First-principles data

Within r2SCAN+U, Mn15SnO24 [R-3] is found to have a mean Bader charge (Mn) of 1.81 e, a mean Bader charge (Sn) of 2.57 e and a mean Bader charge (O) of -1.24 e.
Within r2SCAN+rVV10, Au2SnTe [P21/m] is found to have a mean Bader charge (Au) of -0.38 e, a mean Bader charge (Sn) of 0.79 e and a mean Bader charge (Te) of -0.03 e.
Within r²SCAN, Sc6PtCu5 [Cmmm] is found to have a mean Bader charge (Sc) of 1.53 e, a mean Bader charge (Pt) of -2.25 e and a mean Bader charge (Cu) of -1.38 e.
YPtAuGa2 [P4/nmm] was studied in r²SCAN, where its mean Bader charge (Y) equals 1.83 e, its mean Bader charge (Pt) equals -1.72 e, its mean Bader charge (Au) equals -0.88 e and its mean Bader charge (Ga) equals 0.38 e.
Na3MoH8 [I-42m] was studied in r²SCAN, where its mean Bader charge (Na) equals 0.86 e, its mean Bader charge (Mo) equals 1.40 e and its mean Bader charge (H) equals -0.50 e.
Within r²SCAN, Pd5Cu2Sn [I4/mmm] is found to have a mean Bader charge (Pd) of -0.27 e, a mean Bader charge (Cu) of 0.24 e and a mean Bader charge (Sn) of 0.85 e.
Within r²SCAN, Zr2Cu2Sn [P4/mbm] is found to have a mean Bader charge (Zr) of 1.45 e, a mean Bader charge (Cu) of -1.10 e and a mean Bader charge (Sn) of -0.70 e.
Within r²SCAN, MgIrTlH6 [P312] is found to have a mean Bader charge (Mg) of 1.68 e, a mean Bader charge (Ir) of -0.03 e, a mean Bader charge (Tl) of 0.67 e and a mean Bader charge (H) of -0.39 e.